First-principles data

Formula  Case  Method  Average electron effective mass [m₀]
paratellurite (tellurium(IV) oxide)  -3.6% strain along the [110] axis, no transverse cell relaxation  r²SCAN  0.80